Relaxed structures from a DFT study of interstitial O near the interface of SiO2 on GaN(1-100)

They can include metastable forms and reference structures, such as a clean host or a free molecule. Learned potentials proposed many of the starting structures, and made any amorphous part.

A periodic cell (Ga80H4N80O71Si35, charge +1, net moment 1 μB), relaxed in r2SCAN:
270
Lattice="12.7344 0 0 0 10.3688 0 -0.7418 0.9081 25.2844" pbc="T T T"
N 10.895 4.721 0.398
Ga 10.911 2.749 0.574
Ga 10.944 7.957 0.635
Ga 1.391 8.062 0.627
N 10.857 9.909 0.641
N 1.473 10.051 0.602
Ga 1.409 2.815 0.671
N 7.715 4.63 0.696
N 1.403 4.767 0.66
N 4.586 4.865 0.66
Ga 7.739 8.042 0.714
Ga 4.599 2.905 0.797
Ga 4.547 8.091 0.818
N 4.628 10.038 0.825
Ga 7.738 2.717 0.927
N 7.703 10.001 0.893
Ga 12.527 0.257 1.484
Ga 9.345 5.373 1.527
Ga 12.484 5.439 1.452
N 12.515 2.205 1.559
Ga 2.967 5.498 1.597
N 9.344 7.325 1.605
N 12.542 7.389 1.588
Ga 9.357 0.231 1.709
Ga 2.99 0.304 1.686
N 9.41 2.172 1.71
N 2.986 2.252 1.673
Ga 6.181 5.441 1.662
N 2.922 7.438 1.68
N 6.167 7.388 1.681
Ga 6.152 0.288 1.829
N 6.122 2.222 1.824
N 12.503 4.795 3.332
Ga 12.51 2.835 3.397
N 2.969 4.82 3.431
N 9.347 4.785 3.4
Ga 9.349 7.986 3.447
Ga 12.526 8.019 3.413
N 12.527 9.983 3.363
Ga 9.373 2.834 3.504
Ga 2.966 2.867 3.491
N 6.157 4.811 3.495
Ga 2.938 8.04 3.499
Ga 6.16 8.016 3.519
N 9.35 9.939 3.511
N 2.967 9.995 3.494
Ga 6.154 2.864 3.599
N 6.152 9.961 3.602
Ga 1.345 5.436 4.321
Ga 10.943 5.426 4.323
Ga 7.773 0.24 4.44
Ga 10.963 0.235 4.362
Ga 1.35 0.26 4.355
Ga 4.54 0.26 4.444
N 1.355 2.213 4.363
N 4.539 2.211 4.443
N 7.779 2.195 4.435
N 10.961 2.188 4.393
Ga 7.775 5.429 4.377
Ga 4.546 5.45 4.388
N 1.349 7.387 4.394
N 4.543 7.395 4.405
N 7.767 7.374 4.4
N 10.947 7.375 4.364
Ga 1.355 2.839 6.199
Ga 10.932 2.833 6.218
N 1.354 4.792 6.172
N 4.557 4.797 6.223
N 7.763 4.786 6.214
N 10.924 4.785 6.173
Ga 1.359 8.021 6.221
Ga 4.548 8.021 6.242
Ga 7.762 8.014 6.236
Ga 10.938 8.013 6.202
N 1.361 9.976 6.197
N 10.942 9.965 6.204
Ga 4.551 2.846 6.259
Ga 7.767 2.835 6.258
N 4.545 9.97 6.261
N 7.758 9.964 6.263
N 2.945 2.194 7.125
N 6.16 2.195 7.148
N 12.512 2.19 7.133
Ga 2.944 5.43 7.105
Ga 6.167 5.425 7.126
Ga 9.353 5.42 7.138
Ga 12.502 5.423 7.113
N 6.153 7.376 7.13
N 9.359 7.372 7.14
N 12.514 7.374 7.15
Ga 2.941 10.612 7.136
Ga 6.15 10.611 7.143
Ga 9.361 10.607 7.145
Ga 12.519 10.608 7.133
N 9.354 2.192 7.172
N 2.948 7.381 7.152
Ga 2.952 2.832 8.946
N 2.946 4.787 8.939
Ga -0.244 2.828 8.958
Ga 6.167 2.835 8.977
Ga 9.336 2.829 9.012
N -0.251 4.779 8.951
N 6.175 4.784 8.962
N 9.343 4.778 8.979
Ga -0.221 8.01 8.986
Ga 2.947 8.014 8.995
Ga 6.156 8.01 8.961
Ga 9.362 8.011 8.973
N -0.219 9.96 8.966
N 2.949 9.96 8.968
N 6.145 9.96 8.968
N 9.347 9.966 8.976
N 1.358 2.164 9.829
N 4.557 2.174 9.842
Ga 1.341 5.43 9.844
Ga 4.561 5.423 9.827
N 7.757 7.353 9.847
N 7.733 2.203 9.945
N 10.925 2.191 9.933
Ga 7.764 5.399 9.922
Ga 10.914 5.404 9.937
N 1.357 7.379 9.945
N 4.556 7.376 9.892
N 10.943 7.358 9.929
Ga 1.367 10.58 9.898
Ga 4.545 10.592 9.871
Ga 7.737 10.618 9.868
Ga 10.938 10.602 9.899
Ga 1.343 2.832 11.614
Ga 4.558 2.819 11.647
N 1.313 4.783 11.647
N 4.572 4.771 11.628
Ga 7.777 8.02 11.638
Ga 4.614 8.03 11.721
N 1.379 9.937 11.736
N 10.946 9.938 11.71
N 4.536 9.961 11.706
N 7.722 9.967 11.667
Ga 7.707 2.831 11.81
Ga 10.929 2.839 11.773
N 7.776 4.772 11.782
N 10.887 4.786 11.791
Ga 1.325 8.002 11.812
Ga 10.949 7.987 11.759
N 2.936 2.232 12.516
Ga 2.953 5.337 12.521
N -0.18 2.129 12.617
N 9.328 2.137 12.639
Ga 6.135 5.372 12.633
N 2.999 7.302 12.621
N 6.228 7.333 12.597
N 9.323 7.401 12.638
Ga 9.327 10.573 12.589
N 6.083 2.138 12.726
Ga -0.224 5.36 12.721
Ga -0.217 10.531 12.694
Ga 6.14 10.549 12.66
Ga 2.957 10.61 12.683
Ga 9.327 5.418 12.824
N -0.227 7.313 12.869
H 9.355 2.413 13.624
O 2.842 7.817 13.967
O 2.857 4.525 14.111
Si 0.018 2.763 14.248
Si 2.878 2.927 14.152
O -0.222 4.343 14.23
O 6.001 4.42 14.172
Si 6.392 7.976 14.243
Si 9.259 8.162 14.247
O 6.092 9.543 14.178
O 9.214 9.758 14.185
H 3 10.282 14.194
Si 5.753 2.852 14.335
O -0.2 9.6 14.264
Si 12.21 8.052 14.511
O 9.376 4.978 14.599
O 1.506 2.345 14.779
O 4.25 2.42 14.815
O 7.853 7.604 14.863
O 10.654 7.707 14.908
O 5.277 7.08 14.996
O 11.665 1.914 15.082
Si 3.772 7.527 15.322
O 6.638 2.143 15.449
O 0.225 7.391 15.783
O 3.882 8.972 16.036
Si 9.312 4.675 16.186
O 3.078 6.404 16.216
Si 11.368 2.285 16.628
O 10.367 3.522 16.603
O 7.865 4.088 16.607
Si 7.26 2.626 16.859
O 8.293 1.425 17.079
O 9.588 5.874 17.234
O 0.026 2.729 17.309
O 10.796 1.013 17.448
Si 0.129 7.596 17.41
O 0.48 9.162 17.626
Si 3.951 9.239 17.631
Si 2.831 6.455 17.821
O 2.834 10.371 17.92
O 6.304 2.734 18.142
O 1.242 6.607 18.065
Si 9.359 1.063 18.201
O 11.466 7.312 18.152
O 3.621 7.79 18.306
O 5.356 9.686 18.28
O 3.456 5.151 18.515
Si 10.104 6.558 18.601
Si 1.416 10.008 18.626
Si 0.392 2.513 18.87
O 8.972 10.053 18.871
O 8.93 7.539 19.118
O 0.699 0.961 19.156
O 1.649 3.418 19.191
O 9.384 2.257 19.3
O 4.161 2.742 19.479
Si 3.1 3.941 19.538
Si 5.748 2.499 19.632
O 11.904 2.991 19.791
O 1.778 9.043 19.844
O 10.412 5.624 19.916
Si 8.573 8.892 19.904
Si 5.667 9.828 19.886
O 6.028 1.006 20.168
O 6.986 8.954 20.261
Si 10.541 2.424 20.427
O 6.41 3.476 20.744
O 4.329 9.424 20.732
O 3.139 7.104 20.944
Si 2.885 8.69 20.95
O 10.85 0.94 20.968
O 3.112 4.498 21.047
O 8.127 5.428 21.157
O 9.488 9.057 21.241
Si 9.723 5.121 21.304
O 5.407 5.84 21.258
O 9.997 3.528 21.47
Si 6.666 4.848 21.546
Si 3.813 5.822 21.61
O 12.087 9.002 21.78
Si 10.743 9.926 21.8
O 2.085 9.071 22.286
O 10.328 5.789 22.69
Si 0.579 9.271 22.836
O 0.331 10.868 23.127
O 6.692 4.718 23.172
O 3.461 5.798 23.197
O 10.555 10.433 23.32
O 2.642 0.922 23.84
O 8.223 11.045 23.818
O 5.438 11.089 23.881
O 8.262 6.655 23.955
Si 9.872 6.492 24.084
O 5.633 6.871 24.15
O 0.49 8.414 24.2
Si 9.758 1.049 24.276
Si 1.106 1.305 24.257
Si 6.896 5.89 24.254
O 10.097 2.615 24.35
O 0.787 2.867 24.357
Si 4.044 6.66 24.408
O 10.438 7.949 24.357
Si 6.872 1.19 24.528
Si 4.043 1.328 24.494
O 4.103 2.923 24.543
O 3.475 8.138 24.542
H 7.056 8.754 24.473
O 6.978 2.761 24.647
H 0.697 6.021 24.98

A periodic cell (Ga80H4N80O71Si35, charge +1, net moment 1 μB), relaxed in r2SCAN:
270
Lattice="12.7344 0 0 0 10.3688 0 -0.7418 0.9081 25.2844" pbc="T T T"
N 10.896 4.709 0.417
Ga 10.907 2.736 0.595
N 4.573 4.843 0.624
Ga 1.395 8.045 0.604
N 10.853 9.894 0.649
N 1.465 10.035 0.6
Ga 1.405 2.797 0.685
N 7.714 4.609 0.693
N 1.396 4.75 0.671
Ga 10.933 7.941 0.654
Ga 7.74 8.018 0.691
Ga 4.594 2.885 0.801
Ga 4.553 8.063 0.805
N 4.624 10.016 0.83
Ga 7.734 2.699 0.948
N 7.7 9.987 0.904
Ga 12.522 0.24 1.493
Ga 9.337 5.364 1.541
Ga 12.482 5.427 1.469
N 12.513 2.19 1.576
Ga 6.172 5.426 1.647
Ga 2.97 5.481 1.591
N 9.342 7.312 1.629
N 12.55 7.378 1.59
Ga 9.349 0.213 1.723
Ga 2.987 0.283 1.691
N 2.983 2.234 1.686
N 9.408 2.157 1.731
N 2.922 7.422 1.674
N 6.162 7.369 1.687
Ga 6.15 0.267 1.837
N 6.112 2.206 1.837
Ga 12.511 2.824 3.413
N 2.971 4.811 3.437
N 9.345 4.774 3.422
N 12.504 4.786 3.353
Ga 12.532 8.008 3.422
N 12.528 9.972 3.377
Ga 9.372 2.822 3.523
Ga 2.967 2.855 3.502
N 6.152 4.801 3.495
Ga 2.941 8.025 3.5
Ga 6.159 7.998 3.521
Ga 9.35 7.97 3.464
N 9.351 9.928 3.529
N 2.966 9.982 3.502
Ga 6.149 2.852 3.608
N 6.149 9.947 3.614
Ga 1.351 5.429 4.335
Ga 10.943 5.419 4.343
Ga 1.352 0.25 4.367
Ga 10.964 0.222 4.377
N 1.357 2.206 4.385
N 10.964 2.179 4.417
Ga 4.547 5.443 4.398
Ga 7.767 5.42 4.39
N 1.355 7.38 4.417
N 4.54 7.387 4.428
N 7.763 7.364 4.426
N 10.957 7.368 4.392
Ga 4.54 0.247 4.455
Ga 7.77 0.227 4.452
N 4.536 2.202 4.465
N 7.774 2.186 4.455
Ga 1.361 2.836 6.217
Ga 10.942 2.828 6.237
N 1.36 4.792 6.197
N 4.557 4.795 6.246
N 7.757 4.783 6.242
N 10.931 4.784 6.205
Ga 1.368 8.018 6.246
Ga 10.952 8.007 6.229
N 1.366 9.974 6.216
N 10.95 9.96 6.226
Ga 4.55 2.842 6.274
Ga 7.765 2.829 6.273
Ga 4.545 8.018 6.263
Ga 7.757 8.008 6.256
N 4.544 9.967 6.278
N 7.758 9.959 6.281
Ga 2.948 5.435 7.13
Ga 12.511 5.426 7.139
N 2.947 2.197 7.158
N 6.158 2.195 7.176
N 9.358 2.189 7.188
N 12.522 2.191 7.169
Ga 6.161 5.426 7.154
Ga 9.352 5.418 7.156
N -0.202 7.377 7.207
N 2.95 7.386 7.207
N 6.146 7.375 7.174
N 9.364 7.369 7.162
Ga -0.209 10.605 7.152
Ga 2.946 10.611 7.155
Ga 6.15 10.606 7.157
Ga 9.364 10.602 7.153
Ga -0.222 2.831 8.99
Ga 2.954 2.84 8.97
Ga 6.162 2.835 8.998
Ga 9.345 2.83 9.017
N -0.233 4.788 8.993
N 2.946 4.798 8.978
N 6.159 4.789 9.013
N 9.343 4.78 9.013
Ga -0.191 8.019 9.048
Ga 6.145 8.014 9.002
Ga 9.368 8.011 8.985
N -0.206 9.967 8.994
N 2.953 9.974 8.995
N 6.142 9.965 8.989
N 9.354 9.966 8.991
Ga 2.953 8.03 9.051
N 1.376 2.187 9.897
N 4.555 2.193 9.891
Ga 4.549 5.442 9.868
Ga 7.759 5.402 9.948
Ga 1.351 5.46 9.879
N 7.761 7.351 9.866
Ga 1.374 10.59 9.924
Ga 4.55 10.6 9.895
Ga 7.742 10.617 9.868
Ga 10.942 10.605 9.908
N 7.743 2.205 9.952
N 10.934 2.196 9.951
Ga 10.921 5.41 9.954
N 4.546 7.389 9.985
N 10.95 7.362 9.958
N 1.395 7.401 10.08
Ga 7.779 8.019 11.647
Ga 4.556 2.845 11.684
Ga 1.383 2.88 11.674
N 1.341 4.848 11.709
N 4.522 4.809 11.71
N 10.947 9.946 11.729
N 4.536 9.961 11.726
N 7.73 9.963 11.668
Ga 7.73 2.824 11.801
Ga 10.937 2.84 11.78
N 7.762 4.767 11.831
N 10.897 4.788 11.818
Ga 4.596 8.03 11.833
Ga 10.948 7.997 11.776
N 1.38 9.938 11.756
Ga 1.377 8.021 11.994
Ga 2.954 5.528 12.531
N -0.159 2.139 12.625
N 9.34 2.139 12.649
N 2.961 2.256 12.595
N 6.251 7.322 12.622
Ga 6.154 10.529 12.649
Ga 9.325 10.575 12.597
N 6.109 2.119 12.694
Ga 6.128 5.364 12.69
N 9.32 7.413 12.662
Ga -0.214 10.538 12.693
Ga 2.962 10.569 12.675
Ga -0.242 5.365 12.767
Ga 9.332 5.436 12.828
N -0.245 7.316 12.92
N 3.107 7.409 13.1
H 9.359 2.41 13.635
O 2.253 4.654 14.107
O 5.766 4.337 14.175
O 6.096 9.54 14.184
O 9.157 9.773 14.196
H 2.856 10.385 14.192
Si 2.943 2.433 14.313
Si 0.008 2.709 14.263
Si 5.79 2.739 14.309
O -0.19 4.305 14.278
Si 6.38 7.969 14.264
Si 9.22 8.179 14.268
O -0.206 9.615 14.272
Si 12.156 8.079 14.53
O 9.456 5.034 14.603
O 4.397 1.998 14.837
O 1.454 2.149 14.833
O 3.157 4.062 14.904
Si 3.641 7.517 14.897
O 7.831 7.595 14.902
O 10.61 7.759 14.949
O 5.211 7.084 14.953
O 11.592 1.916 15.06
O 6.83 2.199 15.368
O 3.696 8.961 15.664
O 2.858 6.478 15.846
O 0.17 7.384 15.77
Si 9.364 4.742 16.188
Si 11.343 2.299 16.616
O 10.366 3.55 16.617
O 7.894 4.201 16.565
Si 7.296 2.739 16.824
O 8.257 1.517 17.173
O 0.031 2.73 17.236
O 9.661 5.92 17.245
Si 3.915 9.21 17.281
O 10.776 1.044 17.448
Si 0.11 7.623 17.393
Si 2.802 6.45 17.491
O 0.424 9.203 17.549
O 2.809 10.342 17.634
O 1.262 6.623 17.947
O 3.65 7.75 17.948
O 6.226 2.942 17.995
O 5.306 9.668 17.989
Si 9.357 1.094 18.235
O 3.441 5.128 18.152
O 11.498 7.344 18.217
Si 1.453 10.028 18.473
Si 10.14 6.572 18.643
Si 0.432 2.54 18.796
O 9.019 10.034 18.813
O 0.833 1.007 19.059
O 1.635 3.524 19.079
O 8.943 7.525 19.152
Si 3.105 4.05 19.334
O 9.401 2.255 19.362
O 4.13 2.813 19.365
Si 5.721 2.58 19.486
Si 5.639 9.877 19.598
O 11.94 2.961 19.733
O 1.845 9.034 19.657
O 6.058 1.049 19.828
O 10.458 5.619 19.936
Si 8.551 8.912 19.859
O 6.935 8.997 20.054
Si 10.606 2.408 20.44
O 4.31 9.594 20.502
O 6.388 3.469 20.67
O 3.144 4.692 20.803
Si 2.921 8.794 20.822
O 3.32 7.249 20.869
O 10.917 0.919 20.953
O 8.182 5.344 21.149
O 5.49 5.859 21.213
O 9.424 9.115 21.225
Si 9.783 5.097 21.328
O 10.117 3.516 21.499
Si 6.698 4.813 21.517
Si 3.89 5.914 21.513
O 12.063 8.986 21.775
Si 10.724 9.92 21.797
O 2.067 9.149 22.135
O 10.365 5.786 22.707
Si 0.589 9.289 22.788
O 6.697 4.676 23.141
O 3.48 5.825 23.088
O 0.323 10.877 23.11
O 10.54 10.437 23.31
O 2.635 0.892 23.846
O 8.217 11.049 23.825
O 8.273 6.596 23.939
O 5.433 11.079 23.889
Si 9.88 6.475 24.101
O 5.634 6.816 24.127
Si 6.9 5.843 24.24
O 0.557 8.428 24.153
Si 9.75 1.042 24.287
Si 1.1 1.292 24.259
O 10.095 2.607 24.367
O 0.791 2.855 24.367
Si 4.041 6.634 24.36
O 10.434 7.938 24.37
Si 6.866 1.177 24.545
Si 4.035 1.307 24.501
O 4.08 2.903 24.544
O 3.485 8.117 24.517
H 7.051 8.725 24.469
O 6.96 2.751 24.665
H 0.686 5.996 24.988

A periodic cell (Ga80H4N80O71Si35, charge +2), relaxed in r2SCAN:
270
Lattice="12.7344 0 0 0 10.3688 0 -0.7418 0.9081 25.2844" pbc="T T T"
N 10.898 4.72 0.4
Ga 10.915 2.749 0.571
Ga 10.951 7.959 0.635
Ga 1.395 8.064 0.624
N 10.861 9.908 0.644
N 1.475 10.051 0.604
Ga 1.411 2.817 0.669
N 7.718 4.631 0.698
N 1.406 4.768 0.66
N 4.59 4.867 0.661
Ga 7.74 8.044 0.729
Ga 4.599 2.909 0.794
Ga 4.546 8.094 0.818
N 4.63 10.039 0.829
Ga 7.74 2.72 0.925
N 7.705 10 0.899
Ga 12.487 5.439 1.448
Ga 12.531 0.258 1.482
Ga 9.35 5.371 1.523
N 12.517 2.206 1.561
Ga 2.97 5.499 1.594
N 9.348 7.325 1.608
N 12.547 7.389 1.592
Ga 9.361 0.233 1.708
Ga 2.991 0.306 1.685
N 9.412 2.172 1.711
N 2.989 2.253 1.675
Ga 6.184 5.44 1.66
N 2.924 7.439 1.683
N 6.17 7.39 1.684
Ga 6.153 0.291 1.829
N 6.124 2.224 1.825
N 12.505 4.799 3.333
Ga 12.512 2.839 3.396
N 2.971 4.823 3.432
N 9.35 4.788 3.402
Ga 12.529 8.023 3.413
N 12.528 9.986 3.366
Ga 9.373 2.838 3.504
Ga 2.967 2.872 3.491
N 6.159 4.814 3.497
Ga 2.938 8.043 3.5
Ga 6.16 8.02 3.523
Ga 9.352 7.99 3.45
N 9.351 9.942 3.514
N 2.969 9.998 3.496
Ga 6.155 2.869 3.6
N 6.153 9.964 3.606
Ga 1.348 5.44 4.321
Ga 10.947 5.428 4.322
Ga 7.775 0.246 4.439
Ga 10.966 0.239 4.361
Ga 1.351 0.265 4.354
Ga 4.54 0.265 4.443
N 1.357 2.217 4.364
N 4.541 2.214 4.444
N 7.78 2.199 4.436
N 10.962 2.192 4.394
Ga 7.778 5.432 4.377
Ga 4.547 5.453 4.387
N 1.351 7.39 4.396
N 4.544 7.399 4.407
N 7.768 7.377 4.4
N 10.949 7.378 4.364
Ga 1.355 2.845 6.2
Ga 10.931 2.839 6.219
N 1.355 4.797 6.173
N 4.558 4.801 6.223
N 7.764 4.791 6.215
N 10.925 4.79 6.175
Ga 1.358 8.026 6.222
Ga 4.547 8.026 6.244
Ga 7.761 8.019 6.239
Ga 10.938 8.018 6.204
N 1.361 9.98 6.198
N 10.942 9.97 6.205
Ga 7.767 2.841 6.261
Ga 4.551 2.852 6.26
N 4.546 9.974 6.263
N 7.758 9.968 6.264
N 2.945 2.198 7.125
N 6.16 2.199 7.147
N 12.512 2.195 7.133
Ga 2.944 5.435 7.105
Ga 6.167 5.43 7.126
Ga 9.355 5.426 7.139
Ga 12.504 5.429 7.113
N 6.152 7.38 7.13
N 9.359 7.377 7.139
N 12.514 7.379 7.149
Ga 2.941 10.618 7.134
Ga 6.15 10.618 7.142
Ga 9.362 10.614 7.146
Ga 12.52 10.614 7.132
N 9.354 2.197 7.171
N 2.948 7.386 7.152
Ga 2.951 2.839 8.948
N 2.946 4.791 8.938
Ga -0.247 2.834 8.96
Ga 6.167 2.841 8.98
Ga 9.335 2.835 9.014
N -0.252 4.784 8.952
N 6.174 4.789 8.961
N 9.343 4.783 8.979
Ga -0.223 8.015 8.987
Ga 2.946 8.019 8.996
Ga 6.157 8.014 8.964
Ga 9.361 8.016 8.975
N -0.22 9.965 8.965
N 2.949 9.965 8.968
N 6.145 9.964 8.967
N 9.346 9.971 8.975
N 1.357 2.17 9.828
N 4.556 2.179 9.841
Ga 1.342 5.436 9.845
Ga 4.561 5.427 9.828
N 7.756 7.357 9.845
N 7.733 2.208 9.944
N 10.924 2.196 9.932
Ga 7.764 5.403 9.925
Ga 10.914 5.41 9.94
N 1.357 7.384 9.944
N 4.554 7.38 9.892
N 10.941 7.364 9.928
Ga 1.365 10.587 9.895
Ga 4.544 10.599 9.867
Ga 7.737 10.624 9.869
Ga 10.937 10.608 9.901
Ga 1.341 2.836 11.617
N 1.314 4.789 11.647
N 4.571 4.775 11.628
Ga 7.779 8.023 11.64
Ga 4.559 2.822 11.651
Ga 4.62 8.032 11.723
N 1.377 9.942 11.733
N 10.945 9.943 11.709
N 4.537 9.963 11.701
N 7.722 9.971 11.665
Ga 7.707 2.836 11.814
Ga 10.927 2.845 11.777
N 7.776 4.775 11.781
N 10.887 4.79 11.791
Ga 1.319 8.005 11.814
Ga 10.948 7.991 11.763
N 2.934 2.23 12.514
Ga 2.956 5.337 12.525
N -0.182 2.134 12.615
N 9.327 2.141 12.639
Ga 6.136 5.375 12.637
N 2.995 7.31 12.63
N 6.229 7.336 12.594
N 9.322 7.404 12.638
Ga 9.327 10.578 12.592
N 6.082 2.141 12.724
Ga -0.225 5.364 12.726
Ga -0.22 10.538 12.696
Ga 2.956 10.614 12.672
Ga 6.142 10.555 12.662
Ga 9.327 5.422 12.83
N -0.228 7.318 12.868
H 9.354 2.416 13.625
O 2.834 7.819 13.967
O 2.852 4.523 14.111
Si 2.875 2.925 14.156
O -0.218 4.345 14.23
O 5.994 4.42 14.171
Si 6.39 7.978 14.244
O 6.085 9.545 14.174
O 9.208 9.762 14.184
H 3.015 10.239 14.176
Si 0.015 2.763 14.252
Si 5.753 2.852 14.341
Si 9.257 8.166 14.25
O -0.194 9.603 14.26
Si 12.21 8.056 14.517
O 9.378 4.978 14.598
O 1.504 2.338 14.775
O 4.248 2.414 14.811
O 7.85 7.607 14.861
O 10.654 7.714 14.905
O 5.271 7.079 14.984
O 11.661 1.913 15.079
Si 3.772 7.53 15.33
O 6.635 2.141 15.451
O 0.226 7.393 15.783
O 3.887 8.976 16.034
Si 9.312 4.673 16.187
O 3.075 6.404 16.213
Si 11.366 2.28 16.629
O 10.367 3.519 16.599
O 7.864 4.085 16.598
Si 7.261 2.624 16.862
O 8.291 1.421 17.078
O 9.587 5.874 17.232
O 0.027 2.723 17.305
O 10.794 1.008 17.445
Si 0.128 7.596 17.413
O 0.48 9.162 17.626
Si 3.951 9.242 17.634
Si 2.83 6.453 17.823
O 2.832 10.371 17.919
O 6.308 2.739 18.145
O 1.241 6.606 18.064
Si 9.358 1.058 18.201
O 11.464 7.312 18.151
O 3.622 7.79 18.301
O 5.357 9.687 18.282
O 3.458 5.15 18.514
Si 10.103 6.556 18.6
Si 1.415 10.009 18.627
Si 0.393 2.513 18.867
O 8.973 10.047 18.871
O 8.928 7.533 19.12
O 0.698 0.961 19.157
O 1.65 3.417 19.187
O 9.384 2.252 19.3
O 4.163 2.74 19.48
Si 3.1 3.939 19.536
Si 5.75 2.498 19.635
O 11.903 2.99 19.786
O 1.778 9.043 19.846
O 10.413 5.621 19.914
Si 8.572 8.888 19.904
Si 5.669 9.828 19.887
O 6.032 1.006 20.169
O 6.985 8.952 20.264
Si 10.542 2.422 20.426
O 4.33 9.426 20.733
O 6.41 3.474 20.752
O 3.141 7.105 20.946
Si 2.887 8.691 20.948
O 10.852 0.94 20.975
O 3.114 4.498 21.046
O 8.129 5.429 21.162
O 9.488 9.053 21.242
Si 9.725 5.117 21.3
O 5.41 5.842 21.263
O 9.998 3.525 21.471
Si 6.668 4.848 21.545
Si 3.816 5.821 21.606
O 12.087 8.997 21.781
Si 10.742 9.922 21.796
O 2.087 9.07 22.289
O 10.327 5.785 22.692
Si 0.58 9.269 22.831
O 0.33 10.864 23.132
O 6.695 4.724 23.178
O 3.47 5.798 23.197
O 10.555 10.422 23.322
O 2.644 0.922 23.844
O 8.225 11.037 23.824
O 5.441 11.082 23.887
O 8.266 6.67 23.966
Si 9.876 6.491 24.08
O 5.639 6.885 24.161
O 0.494 8.41 24.2
Si 9.762 1.044 24.273
Si 1.108 1.305 24.255
Si 6.9 5.898 24.253
O 10.099 2.61 24.354
O 0.79 2.867 24.36
Si 4.048 6.663 24.405
O 10.453 7.944 24.365
Si 6.874 1.186 24.528
Si 4.046 1.325 24.493
O 4.114 2.92 24.547
O 3.473 8.138 24.546
H 7.076 8.747 24.484
O 6.982 2.759 24.649
H 0.7 6.02 24.979
